DFT results

1. TiAlV2Pd12 (I4/mmm): PBEsol enthalpy of formation -0.5 eV atom⁻¹
2. Ta3Nb (Cmcm): WC (remark: doubtful: it includes the strain energy of another functional's geometry) enthalpy of formation 0.0 eV atom⁻¹